Computed values

Formula	Case	Theory	Remark	Thermodynamic threshold (T = 0 K) [eV]
gas-phase dissociative electron attachment e⁻ + PH2(SiMe3) → PH2⁻ + SiMe3	-	ωB97M-V//ωB97X-D3(BJ)	not checked against measurements	2.06
the gas-phase dissociative ionization e⁻ + WF5(OtBu) → WF5 + OtBu⁺ (rearranged) + 2 e⁻	-	B2GP-PLYP-D3(BJ)//ωB97X-D3(BJ)	not checked against measurements	10.18
gas-phase dissociative ionization e⁻ + SbEt → Sb⁺ + C2H5 + 2 e⁻	-	CCSD(T)//ωB97X-D3(BJ)	not checked against measurements; an atom's spin-orbit lowering may be too small	10.54
gas-phase dissociative electron attachment e⁻ + AuMe(PF3) → AuMe⁻ + PF3	-	ωB97M-V//ωB97X-D3(BJ)	not checked against measurements	0.87
the gas-phase dissociative electron attachment e⁻ + RhCl → Rh + Cl⁻	-	ωB97M-V//ωB97X-D3(BJ)	not checked against measurements; a ground state's spin is unsure; an atom's spin-orbit lowering may be too small	0.14
gas-phase dissociative ionization e⁻ + MgH(OMe) → MgH + OCH3⁺ (rearranged) + 2 e⁻	-	B2GP-PLYP-D3(BJ)//ωB97X-D3(BJ)	not checked against measurements	11.35
gas-phase electron-impact dissociative ionization GaF2Cl + e⁻ → Cl⁺ + GaF2 + 2e⁻	-	ωB97M-V//ωB97X-D3(BJ)	not checked against measurements	17.08
electron-impact fragmentation of CrO2(OH) gas into the cation CrO(OH)⁺ and the atomic anion O⁻	-	CCSD(T)//ωB97X-D3(BJ)	not checked against measurements; some of this molecule's thresholds have a large triples correction; spin-contaminated	12.24
the gas-phase dissociative ionization e⁻ + GeCl2(NH2)2 → GeCl(NH2)2 + Cl⁺ + 2 e⁻	-	PBE0-D3(BJ)//ωB97X-D3(BJ)	not checked against measurements	17.02
dissociative electron attachment to gas-phase SiHCl yielding SiCl⁻ + H	-	r2SCAN-D4//ωB97X-D3(BJ)	not checked against measurements	1.59
electron-impact fragmentation of Pd(O2CH)2 gas into the positive ion Pd(O2CH)⁺ and the negative ion O2CH⁻	-	ωB97M-V//ωB97X-D3(BJ)	not checked against measurements	8.91
dissociative attachment of a free electron to an isolated SrS molecule producing Sr and S⁻	-	CCSD(T)//ωB97X-D3(BJ)	not checked against measurements	1.29
electron-impact fragmentation of TiHF2 gas into the cation TiHF⁺ and the atomic anion F⁻	-	B2GP-PLYP-D3(BJ)//ωB97X-D3(BJ)	not checked against measurements	10.67
the gas-phase ion-pair formation e⁻ + Co(CO)(NO)(NCMe) → Co(CO)(NCMe)⁺ + NO⁻ + e⁻	NCMe: acetonitrile	r2SCAN-D4//ωB97X-D3(BJ)	not checked against measurements	7.95
gas-phase ion-pair formation e⁻ + Zr(SiH3)(OMe)3 → Zr(OMe)3⁺ + SiH3⁻ + e⁻	-	r2SCAN-D4//ωB97X-D3(BJ)	not checked against measurements	7.08
the gas-phase dissociative ionization e⁻ + Se(SiMe3) → Se + SiMe3⁺ + 2 e⁻	-	ωB97M-V//ωB97X-D3(BJ)	not checked against measurements	9.56
dissociative electron attachment to gas-phase CClBr2I yielding CBr2I⁻ + Cl	-	ωB97M-V//ωB97X-D3(BJ)	not checked against measurements	0.60
gas-phase DEA channel Sc(NH2)3 + e⁻ → Sc(NH2)2 + NH2⁻	-	B2GP-PLYP-D3(BJ)//ωB97X-D3(BJ)	not checked against measurements	3.72
dissociative electron capture by gaseous TiF(OH)2 to give Ti(OH)2 + F⁻	-	PBE0-D3(BJ)//ωB97X-D3(BJ)	not checked against measurements	3.02
gas-phase dissociative electron attachment e⁻ + Ru(C4H6)(CO)3 → Ru(CO)3⁻ + 1,3-C4H6	ligand: butadiene	B2GP-PLYP-D3(BJ)//ωB97X-D3(BJ)	not checked against measurements	0.91
the gas-phase ion-pair formation e⁻ + Si(SiMe3)F3 → Si(SiMe3)F2⁺ + F⁻ + e⁻	-	r2SCAN-D4//ωB97X-D3(BJ)	not checked against measurements	10.27
gas-phase dissociative electron attachment e⁻ + ZrCp2Cl → ZrCp2 + Cl⁻	-	ωB97M-V//ωB97X-D3(BJ)	not checked against measurements	1.69
the gas-phase dissociative electron attachment e⁻ + GeF(OH)2 → Ge(OH)2⁻ + F	-	PBE0-D3(BJ)//ωB97X-D3(BJ)	not checked against measurements	2.97
gas-phase dissociative ionization e⁻ + AlH2(tBu) → AlH2 + tBu⁺ + 2 e⁻	-	B2GP-PLYP-D3(BJ)//ωB97X-D3(BJ)	not checked against measurements	9.57
the gas-phase dissociative ionization e⁻ + Et2S → CH3CH2SCH2CH2 + H⁺ + 2 e⁻	parent molecule: diethyl sulfide	PBE0-D3(BJ)//ωB97X-D3(BJ)	not checked against measurements	17.73
gas-phase ion-pair formation e⁻ + Ir(MeCp)(cod) → Ir(MeCp)⁻ + cod⁺ + e⁻	cod: 1,5-cyclooctadiene	PBE0-D3(BJ)//ωB97X-D3(BJ)	not checked against measurements	12.63
gas-phase dissociative electron attachment e⁻ + MoO2(NEtMe) → MoO2 + NEtMe⁻	-	r2SCAN-D4//ωB97X-D3(BJ)	not checked against measurements	3.28
dissociative electron capture by gaseous RhClBr to give RhBr + Cl⁻	-	r2SCAN-D4//ωB97X-D3(BJ)	not checked against measurements	-0.16
the gas-phase dissociative ionization e⁻ + Co(OH)2 → Co(OH) + OH⁺ + 2 e⁻	-	B2GP-PLYP-D3(BJ)//ωB97X-D3(BJ)	not checked against measurements	17.43
gas-phase dissociative ionization e⁻ + Ti(OtBu)2 → Ti(OtBu)⁺ (rearranged) + OtBu + 2 e⁻	-	PBE0-D3(BJ)//ωB97X-D3(BJ)	not checked against measurements	10.95
gas-phase dissociative ionization e⁻ + SiMe3(NC4H8) → SiMe3⁺ + NC4H8 + 2 e⁻	ligand: pyrrolidino	CCSD(T)//ωB97X-D3(BJ)	not checked against measurements	10.37
gas-phase dissociative ionization e⁻ + GeMe3(NMe2) → GeMe2(NMe2)⁺ + CH3 + 2 e⁻	-	PBE0-D3(BJ)//ωB97X-D3(BJ)	not checked against measurements	8.88